DFT results

- trigonal In₃GaTeSe₃ in P3m1, no. 156, neutral native Se interstitial, 32-atom cell, μi = μi(pure element): r2SCAN+D4 defect formation energy 1.59 eV
- Sr2TiNbO6 in P4/mmm, neutral O vacancy (next to 2 Nb), 30-atom cell, from the pure elements: DFT (LDA) defect formation energy 6.71 eV
- Au, neutral C in an interstitial position, 27-atom cell, μi = μi(pure element): DFT (PBEsol) defect formation energy 4.45 eV
- Mo2S3Se in Pm, neutral Se vacancy, 36-atom cell, from the pure elements: r2SCAN+D3(BJ) defect formation energy 2.75 eV
- hexagonal Ga₂TeSe in P6₃mc, no. 186, neutral Cu in an interstitial position, 72-atom cell, μi = μi(pure element): PBE+D3(BJ) (remark: doubtful) defect formation energy 1.30 eV
- HfTiS₄, neutral Hf-on-Ti antisite defect in a sheet, 36-atom cell, μi = μi(pure element): PET-OMat-S (machine-learned potential) defect formation energy -0.91 eV
- orthorhombic Ru₁₁Rh in Amm2, no. 38, neutral H in an interstitial position, in the ruthenium-rich limit, using a cell of 36 atoms: r2SCAN+D3(BJ)-ATM (remark: doubtful: it includes the strain energy of another functional's geometry) defect formation energy 0.24 eV
- Y₂Zr₂O₇ pyrochlore, neutral Zr vacancy defect, 44-atom cell, μi = μi(pure element): DFT (r2SCAN) defect formation energy 16.79 eV
- rhombohedral Hf₃WC₄ in R-3m, no. 166, neutral W vacancy defect, 32-atom cell, μi = μi(pure element): DFT (PBEsol) (remark: doubtful: it includes the strain energy of another functional's geometry) defect formation energy 4.88 eV
- orthorhombic InGaAs₂ in Amm2, no. 38, neutral Ga-on-In antisite defect (site 3 of 3), 32-atom cell, μi = μi(pure element): DFT (PBE) defect formation energy -0.18 eV
- ε-GaSe, neutral Li in an interstitial position, -0.75% biaxial (0001) strain, 32-atom supercell, Se-rich conditions: PBE+D3 (remark: doubtful: it includes the strain energy of another functional's geometry) defect formation energy -0.28 eV
- SnSiO4 in C2221, neutral Cu interstitial, 24-atom cell, from the pure elements: DFT (PBEsol) defect formation energy 1.78 eV
- orthorhombic Li₂CuO₂ in Immm, no. 71, neutral Li-on-Cu antisite defect, 25-atom cell, μi = μi(pure element): r2SCAN+D4 (remark: doubtful: it includes the strain energy of another functional's geometry) defect formation energy -1.43 eV
- tetragonal La₂Pt₃Pd₃ in P-4m2, no. 115, neutral Pd vacancy defect (next to 4 La, 4 Pd and 4 Pt), 32-atom cell, μi = μi(pure element): DFT (LDA) defect formation energy 1.36 eV
- WMo3Se8 in P-6m2, neutral Se vacancy (site 1 of 4), 36-atom cell, from the pure elements: DFT (LDA) (remark: doubtful: it includes the strain energy of another functional's geometry) defect formation energy 3.22 eV
- willemite-II Si₃N₄, neutral native N interstitial, in the nitrogen-rich limit, using a cell of 28 atoms: DFT (PBEsol) (remark: doubtful: it includes the strain energy of another functional's geometry) defect formation energy 4.32 eV
- rhombohedral CdZnO₂ in R3m, no. 160, neutral Cd vacancy defect, 28-atom cell, μi = μi(pure element): PBE+D3 (remark: doubtful: it includes the strain energy of another functional's geometry) defect formation energy 4.45 eV
- orthorhombic Al₆P₂AsSb₃ in Pmm2, no. 25, neutral Al vacancy defect (site 6 of 6), 48-atom cell, μi = μi(pure element): PET-OMat-S (machine-learned potential) defect formation energy 2.84 eV
- BaHg in Pm-3m, neutral Ba vacancy, 32-atom cell, Ba-rich: DFT (PBEsol) defect formation energy 1.98 eV
- orthorhombic ZrTi₃Si₄ in Cmc2₁, no. 36, neutral Zr vacancy defect, 32-atom cell, μi = μi(pure element): r2SCAN+D3(BJ) (remark: doubtful: it includes the strain energy of another functional's geometry) defect formation energy 3.97 eV
- Cd3SSe2 in Cm, neutral Cd vacancy (site 4 of 6), 36-atom cell, from the pure elements: DFT (r2SCAN) defect formation energy 3.96 eV
- orthorhombic Cd₃CoS₄ in Amm2, no. 38, neutral S vacancy defect (next to 2 Cd and 2 Co), 32-atom cell, μi = μi(pure element): MACE-MPA-0 (machine-learned potential) defect formation energy 2.38 eV
- LiCl in Immm, neutral Li vacancy, under -2% of biaxial strain in the (110) plane, 32-atom cell, Li-rich: PBEsol+D3(BJ) (remark: doubtful: it includes the strain energy of another functional's geometry) defect formation energy 5.00 eV
- TiNiGe in Pnma, neutral Ni vacancy, 24-atom cell, from the pure elements: PET-OMat-S (machine-learned potential) defect formation energy 1.42 eV
- trigonal WMoS₃Te in P3m1, no. 156, neutral Te-on-Mo antisite defect, 24-atom cell, μi = μi(pure element): PET-OMat-S+D3(BJ) (machine-learned potential) defect formation energy 4.45 eV
- MgNiO2 in C2/m, neutral H interstitial, 24-atom cell, from the pure elements: vdW-DF2 (remark: doubtful: it includes the strain energy of another functional's geometry) defect formation energy 2.09 eV
- trigonal W₂S₃Se in P3m1, no. 156, neutral O in an interstitial position, 24-atom cell, μi = μi(pure element): PBE+D3(BJ) defect formation energy 0.75 eV
- HfSnS4 in P-3m1, neutral S vacancy (next to 3 Sn), 24-atom cell, from the pure elements: MACE-MPA-0+D3(BJ) (machine-learned potential) defect formation energy 1.94 eV
- CoNi4Si10 in Immm, neutral Co-on-Ni antisite (site 2 of 2), 30-atom cell, from the pure elements: vdW-DF-cx (remark: doubtful: it includes the strain energy of another functional's geometry) defect formation energy -0.77 eV
- orthorhombic TiVO₄ in Cmmm, no. 65, neutral O vacancy defect (next to 2 Ti and 1 V), 24-atom cell, μi = μi(pure element): DFT (PBEsol) defect formation energy 4.28 eV
- monoclinic Mg₂InAl₃O₈ in Cm, no. 8, neutral O vacancy defect (site 7 of 8), 56-atom cell, μi = μi(pure element): DFT (PBE) defect formation energy 6.14 eV
- NaPt3B in P6/mmm, neutral B interstitial, 30-atom cell, from the pure elements: DFT (LDA) (remark: doubtful: it includes the strain energy of another functional's geometry) defect formation energy -0.52 eV